According to a dielectric-dependent hybrid+SOC, K$_{0.5}$Na$_{0.5}$TaO$_3$/bismuth scandate on a (001) BiScO$_3$ substrate has a valence band offset of the first layer with respect to the second layer of -0.771 eV, a theoretical energy gap of the first layer of 3.78 eV and a theoretical energy gap of the second layer of 3.49 eV.

According to r²SCAN+rVV10 with HSE06 band edges, rhombohedral RbYS$_2$(10$\bar{1}$4) on top of orthorhombic silver metasilicate (011) has a valence band offset of the film with respect to the substrate of 0.213 eV and a conduction band offset of the film with respect to the substrate of 1.41 eV.

According to r²SCAN+rVV10, a CsCl-type NdCd(111)/rhombohedral Sb$_2$TeSe$_2$(0001) junction has a shortest film–substrate distance of 2.88 angstrom.

At the r²SCAN+rVV10 level, Amm2 BaTiO3(010) on Fd-3m Si(110), fit 3 shows a work per unit area to separate the interface into two free surfaces of 1.87 J m⁻², a shortest film–substrate distance of 1.70 angstrom and an interface dipole potential step ΔV of -1.39 eV.